Relaxed structures from a DFT study of the step Cl* + SiMe3* → SiMe3Cl (earlier: SiMe3Cl dissociates at its bond to Cl) on bare Ir(111)

They can include metastable forms, forms that only their symmetry keeps from distorting, and reference structures, such as a clean host or a free molecule. Many lattices were held, and may come from another functional. Learned potentials proposed many of the starting structures, and made any amorphous part.

A slab (3 C, 1 Cl, 9 H, 64 Ir and 1 Si atoms), relaxed in r2SCAN+rVV10 with the first 32 atoms held:
78
Lattice="10.8437 0 0 -5.4218 9.3909 0 0 0 21" pbc="T T F"
Ir 0 1.565 4.75
Ir 2.711 1.565 4.75
Ir 5.422 1.565 4.75
Ir 8.133 1.565 4.75
Ir -1.356 3.913 4.75
Ir 1.356 3.913 4.75
Ir 4.066 3.913 4.75
Ir 6.777 3.913 4.75
Ir -2.711 6.261 4.75
Ir 0 6.261 4.75
Ir 2.711 6.261 4.75
Ir 5.422 6.261 4.75
Ir -4.066 8.608 4.75
Ir -1.356 8.608 4.75
Ir 1.356 8.608 4.75
Ir 4.066 8.608 4.75
Ir 1.356 0.783 6.964
Ir 4.066 0.783 6.964
Ir 6.777 0.783 6.964
Ir 9.488 0.783 6.964
Ir 0 3.13 6.964
Ir 2.711 3.13 6.964
Ir 5.422 3.13 6.964
Ir 8.133 3.13 6.964
Ir -1.356 5.478 6.964
Ir 1.356 5.478 6.964
Ir 4.066 5.478 6.964
Ir 6.777 5.478 6.964
Ir -2.711 7.826 6.964
Ir 0 7.826 6.964
Ir 2.711 7.826 6.964
Ir 5.422 7.826 6.964
Ir -5.412 9.388 9.15
Ir 2.717 9.389 9.148
Ir 2.717 0.008 9.159
Ir 1.368 2.342 9.163
Ir 4.065 2.339 9.161
Ir 6.777 2.344 9.158
Ir -1.342 2.366 9.192
Ir -2.704 4.693 9.157
Ir 0.007 4.688 9.162
Ir 2.716 4.687 9.154
Ir 5.422 4.685 9.155
Ir -4.036 7.033 9.19
Ir -1.351 7.045 9.162
Ir 1.341 7.027 9.185
Ir 4.074 7.04 9.15
Ir 0.001 9.389 9.152
Ir 0.001 1.548 11.339
Ir 5.437 1.56 11.339
Ir 8.13 1.552 11.34
Ir 1.39 3.9 11.332
Ir 4.074 3.916 11.338
Ir 6.752 3.895 11.336
Ir 2.732 6.265 11.338
Ir 5.411 6.26 11.342
Ir -4.075 8.612 11.335
Ir -1.347 8.635 11.333
Ir 1.369 8.615 11.337
Ir 4.063 8.606 11.334
Ir -1.353 3.862 11.368
Ir -2.754 6.282 11.371
Ir 0.049 6.282 11.366
Ir 2.715 1.56 11.467
Cl -1.346 5.476 13.269
Si 2.713 1.549 13.878
H 0.234 1.376 14.22
H 3.803 3.778 14.234
H -1.329 8.876 14.206
H 5.107 0.93 14.29
H 2.043 3.929 14.285
H -4.438 9.168 14.277
C 4.13 0.521 14.565
C 1.118 0.826 14.564
C 2.883 3.288 14.573
H 4.065 0.496 15.661
H 1.14 0.878 15.66
H 2.913 3.239 15.669

A slab (3 C, 1 Cl, 9 H, 64 Ir and 1 Si atoms), relaxed in rev-vdW-DF2 with the first 32 atoms held:
78
Lattice="10.8437 0 0 -5.4218 9.3909 0 0 0 21" pbc="T T F"
Ir 0 1.565 4.75
Ir 2.711 1.565 4.75
Ir 5.422 1.565 4.75
Ir 8.133 1.565 4.75
Ir -1.356 3.913 4.75
Ir 1.356 3.913 4.75
Ir 4.066 3.913 4.75
Ir 6.777 3.913 4.75
Ir -2.711 6.261 4.75
Ir 0 6.261 4.75
Ir 2.711 6.261 4.75
Ir 5.422 6.261 4.75
Ir -4.066 8.608 4.75
Ir -1.356 8.608 4.75
Ir 1.356 8.608 4.75
Ir 4.066 8.608 4.75
Ir 1.356 0.783 6.964
Ir 4.066 0.783 6.964
Ir 6.777 0.783 6.964
Ir 9.488 0.783 6.964
Ir 0 3.13 6.964
Ir 2.711 3.13 6.964
Ir 5.422 3.13 6.964
Ir 8.133 3.13 6.964
Ir -1.356 5.478 6.964
Ir 1.356 5.478 6.964
Ir 4.066 5.478 6.964
Ir 6.777 5.478 6.964
Ir -2.711 7.826 6.964
Ir 0 7.826 6.964
Ir 2.711 7.826 6.964
Ir 5.422 7.826 6.964
Ir 2.715 0.009 9.174
Ir 1.367 2.342 9.178
Ir 4.063 2.34 9.177
Ir 6.776 2.345 9.172
Ir -1.345 2.365 9.204
Ir -2.705 4.693 9.172
Ir 0.006 4.69 9.176
Ir 2.715 4.688 9.168
Ir 5.422 4.687 9.169
Ir -4.04 7.034 9.203
Ir -1.352 7.045 9.175
Ir 1.342 7.029 9.198
Ir 4.072 7.041 9.165
Ir -5.414 9.389 9.164
Ir 0 9.39 9.166
Ir 2.716 9.389 9.162
Ir 0 1.549 11.368
Ir 5.434 1.561 11.368
Ir 8.129 1.553 11.369
Ir -1.354 3.865 11.391
Ir 1.386 3.902 11.362
Ir 4.072 3.917 11.367
Ir 6.753 3.897 11.366
Ir -2.753 6.282 11.394
Ir 0.047 6.283 11.389
Ir 2.73 6.265 11.368
Ir 5.41 6.26 11.371
Ir -4.076 8.614 11.365
Ir -1.348 8.633 11.361
Ir 1.367 8.616 11.366
Ir 4.062 8.607 11.365
Ir 2.714 1.561 11.498
Cl -1.348 5.479 13.315
Si 2.71 1.548 13.932
H 5.123 0.939 14.342
H 0.217 1.365 14.268
H 3.8 3.794 14.283
H 2.025 3.938 14.338
H -1.314 8.867 14.252
H -4.44 9.147 14.327
C 4.141 0.519 14.619
C 1.109 0.813 14.618
C 2.876 3.298 14.629
H 4.074 0.493 15.723
H 1.131 0.867 15.723
H 2.907 3.247 15.734

A slab (3 C, 1 Cl, 9 H, 64 Ir and 1 Si atoms), relaxed in PBEsol with the first 32 atoms held:
78
Lattice="10.8437 0 0 -5.4218 9.3909 0 0 0 21" pbc="T T F"
Ir 0 1.565 4.75
Ir 2.711 1.565 4.75
Ir 5.422 1.565 4.75
Ir 8.133 1.565 4.75
Ir -1.356 3.913 4.75
Ir 1.356 3.913 4.75
Ir 4.066 3.913 4.75
Ir 6.777 3.913 4.75
Ir -2.711 6.261 4.75
Ir 0 6.261 4.75
Ir 2.711 6.261 4.75
Ir 5.422 6.261 4.75
Ir -4.066 8.608 4.75
Ir -1.356 8.608 4.75
Ir 1.356 8.608 4.75
Ir 4.066 8.608 4.75
Ir 1.356 0.783 6.964
Ir 4.066 0.783 6.964
Ir 6.777 0.783 6.964
Ir 9.488 0.783 6.964
Ir 0 3.13 6.964
Ir 2.711 3.13 6.964
Ir 5.422 3.13 6.964
Ir 8.133 3.13 6.964
Ir -1.356 5.478 6.964
Ir 1.356 5.478 6.964
Ir 4.066 5.478 6.964
Ir 6.777 5.478 6.964
Ir -2.711 7.826 6.964
Ir 0 7.826 6.964
Ir 2.711 7.826 6.964
Ir 5.422 7.826 6.964
Ir 2.716 0.008 9.147
Ir 4.064 2.34 9.149
Ir 6.776 2.345 9.144
Ir -2.705 4.694 9.145
Ir 0.006 4.69 9.15
Ir 2.715 4.688 9.141
Ir 5.421 4.686 9.141
Ir -1.353 7.045 9.149
Ir 4.073 7.041 9.136
Ir -5.414 9.39 9.137
Ir 0 9.389 9.139
Ir 2.716 9.389 9.134
Ir 1.366 2.343 9.15
Ir -1.344 2.366 9.173
Ir -4.039 7.035 9.171
Ir 1.341 7.029 9.166
Ir -0.001 1.548 11.316
Ir 5.436 1.561 11.314
Ir 8.13 1.552 11.311
Ir -1.354 3.862 11.341
Ir 1.39 3.901 11.311
Ir 4.073 3.918 11.315
Ir 6.75 3.895 11.311
Ir -2.756 6.282 11.344
Ir 0.049 6.283 11.339
Ir 2.731 6.266 11.311
Ir 5.41 6.26 11.313
Ir -4.077 8.613 11.311
Ir -1.347 8.635 11.312
Ir 1.369 8.615 11.309
Ir 4.062 8.607 11.309
Ir 2.714 1.561 11.424
Cl -1.353 5.477 13.19
Si 2.713 1.547 13.847
H 0.226 1.367 14.171
H 3.805 3.785 14.189
H 2.03 3.932 14.248
H -1.315 8.872 14.157
H -4.432 9.149 14.234
H 5.12 0.945 14.252
C 4.138 0.523 14.531
C 1.117 0.816 14.528
C 2.88 3.29 14.541
H 4.072 0.492 15.636
H 1.135 0.87 15.635
H 2.915 3.241 15.647
